Formula; Case; Functional; Result
(2×1) Si(100) with one hydrogen atom chemisorbed on each atom of the surface dimers; "etch step (*O)2(*SiH)SiH + H(g) → (*O)(*SiH)SiH• + *OH (H• breaking the Si-O back bond, from the O side; O inserted in two of its back bonds), cell area 1.18 nm²"; r2SCAN+rVV10; zero-point correction to the reaction energy (from the separated reactants to the product) 0.23 eV
otherwise H-terminated Si(001)-(2×1) with rebonded SB steps; reaction Br* + H* → HBr(g) (recombinative desorption) at the two atoms of the upper terrace's last dimer (Ge-Br and Ge-H), 4.73 nm² supercell; r2SCAN+rVV10; zero-point correction to the reaction energy (to the separated products) -0.07 eV